OH/H-terminated GaN(10-10) (OH on every top Ga, H on every top N) with 6.1 HF nm⁻² adsorbed, removal of one surface atom as GaF3(g), 0.99 nm² cell / HSE06//r²SCAN+rVV10 (remark: not checked against measurements; a rebuilt layer, which a real surface needn't reach; an upper bound) / E_removal (easiest site found, any ligands from the surface): 5.35 eV